Computed values

## rhombohedral MgPb3S5Sn (space group #160), (11-20)-oriented surface, 8.1 Å thin film
HSEsol results
remark: doubtful: the cells may differ in a second way, such as a distortion that only some of them made, so their differences needn't come from the stated change
calculated smallest direct gap: 2.061 eV